{"compound": "ZrBaH2Cl8", "space_group": "P-1, #2", "method": "r2SCAN+rVV10", "hole mass (at 4° from the normal to the ac plane) [m_e]": 2.0, "hole mass (at 3° from a) [m_e]": 3.5, "hole mass (normal to the ab plane) [m_e]": 33}
{"compound": "PaBa3K4O8", "space_group": "C2/m, #12", "method": "r²SCAN", "hole mass (at 17° from the normal to the bc plane) [m_e]": 1.3, "hole mass (along b) [m_e]": 4.0, "hole mass (at 17° from c) [m_e]": 7.3}
{"compound": "NpNi2NaO6", "space_group": "R3, #146", "method": "r2SCAN+U", "hole mass (in the ab plane) [m_e]": 12, "hole mass (along c) [m_e]": 16}
{"compound": "vanadium disulfide", "space_group": "R3m, #160", "method": "r2SCAN+rVV10", "hole mass (in the ab plane) [m_e]": 1.5, "hole mass (along c) [m_e]": 0.77}
{"compound": "CoCd3Ca3O8", "space_group": "R-3m, #166", "method": "r2SCAN+U", "hole mass (in the ab plane) [m_e]": 1.3, "hole mass (along c) [m_e]": 1.7}
{"compound": "C32H30Cu2N6O6", "space_group": "P-1, #2", "method": "r2SCAN+rVV10", "hole mass (at 9° from [111]) [m_e]": 36}
{"compound": "YPdF7", "space_group": "P21/c", "method": "r²SCAN", "hole mass (at 16° from the normal to the bc plane) [m_e]": 4.1, "hole mass (along b) [m_e]": 7.9, "hole mass (at 16° from c) [m_e]": 11}
{"compound": "RhAl3S6", "space_group": "R-3, #148", "method": "r²SCAN", "hole mass (in the ab plane) [m_e]": 2.5, "hole mass (along c) [m_e]": 3.5}
{"compound": "BaSrCr2O8", "space_group": "R-3", "method": "r²SCAN", "hole mass (in the ab plane) [m_e]": 6.7, "hole mass (along c) [m_e]": 3.5}
{"compound": "nickel pyroarsenate", "space_group": "P1, #1", "method": "r2SCAN+U", "hole mass (at 5° from a) [m_e]": 17}
{"compound": "CdLiCs2Br5", "space_group": "Cmc2_1, #36", "method": "r2SCAN+rVV10", "hole mass (along a) [m_e]": 1.5, "hole mass (along c) [m_e]": 34}
{"compound": "C12H18Cl2N2PdS", "space_group": "P-1", "method": "r2SCAN+rVV10", "hole mass (at 18° from [110]) [m_e]": 5.2, "hole mass (at 2° from [1−10]) [m_e]": 5.9, "hole mass (at 18° from the normal to the ab plane) [m_e]": 11}
{"compound": "barium tetratitanate", "space_group": "Pmmn, #59", "method": "r²SCAN", "hole mass (along a) [m_e]": 3.1, "hole mass (along c) [m_e]": 6.7, "hole mass (along b) [m_e]": 27}
{"compound": "rubidium ozonide", "space_group": "P2_1/c, #14", "method": "r²SCAN", "hole mass (along b) [m_e]": 9.5, "hole mass (at 6° from c) [m_e]": 10, "hole mass (at 6° from the normal to the bc plane) [m_e]": 43}
{"compound": "La3SiN3Se2", "space_group": "R-3, #148", "method": "r²SCAN", "hole mass (in the ab plane) [m_e]": 12, "hole mass (along c) [m_e]": 11}
{"compound": "Ag2ZrF6", "space_group": "C2/c", "method": "r²SCAN", "hole mass (at 4° from [101]) [m_e]": 4.8, "hole mass (along b) [m_e]": 6.6}